Computed values

r2SCAN gives Sr2YNbO6 (space group Fm-3m) an energy separation ΔE to the next valence band of 0.00 eV.

r2SCAN+rVV10 gives C5H2Cl3N (space group P2_1/c) an energy separation ΔE to the next valence band of 0.00 eV.

r2SCAN+rVV10 gives C14H11N2O11Tb (space group P-1) an energy separation ΔE to the next valence band of 0.02 eV.

r2SCAN+rVV10 predicts that C6H4F3N (space group P2_12_12_1) has an energy separation ΔE to the next valence band of 0.00 eV.

r2SCAN+rVV10 gives KLaS4 (space group P4/nbm) an energy separation ΔE to the next valence band of 0.37 eV.

r2SCAN gives SrNbF7 (space group P21/m) an energy separation ΔE to the next valence band of 0.05 eV.

r2SCAN+rVV10 predicts that the sodium lead bismuth bromide NaPb2BiBr8 (space group P2/m) has an energy separation ΔE to the next valence band of 0.33 eV.

r2SCAN+rVV10 gives Cs6Br2ClF3 (space group C2/m) an energy separation ΔE to the next valence band of 0.00 eV.

r2SCAN gives the lead zirconium titanium oxide Pb2ZrTiO6 (space group P4mm) an energy separation ΔE to the next valence band of 0.58 eV.

r2SCAN+rVV10 gives the rubidium thallium cadmium chloride RbTlCdCl6 (space group P312) an energy separation ΔE to the next valence band of 0.00 eV.

r2SCAN predicts that the calcium tin sulfide Ca2SnS4 (space group Pbam) has an energy separation ΔE to the next valence band of 0.00 eV.

r2SCAN gives LuMoO4Br (space group P-1) an energy separation ΔE to the next valence band of 0.48 eV.

r2SCAN+rVV10 predicts that C6H6N4O4 (space group P-1) has an energy separation ΔE to the next valence band of 0.07 eV.

r2SCAN+rVV10 gives C4H8GeO8 (space group P2_1/c) an energy separation ΔE to the next valence band of 0.00 eV.

r2SCAN+rVV10 predicts that Ba6Ge2NH (space group P2_1/c) has an energy separation ΔE to the next valence band of 0.00 eV.

r2SCAN+rVV10 gives TlICl4 (space group Fddd) an energy separation ΔE to the next valence band of 0.29 eV.

r2SCAN predicts that KSrY(BO3)2 (space group P2_1/m) has an energy separation ΔE to the next valence band of 0.14 eV.

r2SCAN gives Mg3Sn(CO3)4 (space group R32) an energy separation ΔE to the next valence band of 0.82 eV.

r2SCAN predicts that the potassium strontium zinc oxide K2SrZn2O4 (space group C2/m) has an energy separation ΔE to the next valence band of 0.00 eV.

r2SCAN+rVV10 predicts that K2TeBr6 (space group P4/mnc) has an energy separation ΔE to the next valence band of 0.00 eV.

r2SCAN+rVV10 predicts that AgSbH2Cl8 (space group C2/m) has an energy separation ΔE to the next valence band of 0.34 eV.

r2SCAN predicts that ThOSe (space group P4/nmm) has an energy separation ΔE to the next valence band of 0.00 eV.

r2SCAN gives Ca4NF5 (space group Immm) an energy separation ΔE to the next valence band of 0.26 eV.

r2SCAN gives the yttrium magnesium zirconium oxide Y2MgZrO6 (space group P2_1/c) an energy separation ΔE to the next valence band of 0.04 eV.